Calculated properties

low-density amorphous structure of InGaZnO4 at 5.24 grams per cubic centimetre, O vacancy (charge +1; the missing O was bonded to 2 In and 2 Zn; nearest metals In at 2.2 Å, Zn at 2.4 Å, In at 2.5 Å, Zn at 2.6 Å and Ga at 3.7 Å)
functional: r²SCAN
remark: not checked against measurements; a learned potential made the glass; this form is never the stable one in HSE06
rms EPR linewidth ΔB_rms (whole pattern, In, Ga and H hyperfine structure): 306.3 mT
square root of the second central moment of the full EPR spectrum due to In, Ga and H hyperfine interactions without the nucleus contributing most: 186.0 mT
participation ratio P of the spin distribution (~170-atom cell, whole cell = 1): 0.054

α-cristobalite SiO2(101) with 4.9 F per nm², band of the Si-F stretch of F bonded to Si (mixed with the motion of the slab's own bonds; 8 modes per cell), 1.6 nm² surface cell
functional: r²SCAN+rVV10
remark: such values missed their lab check in r2SCAN+rVV10
intensity-weighted average harmonic wavenumber: 978 cm-1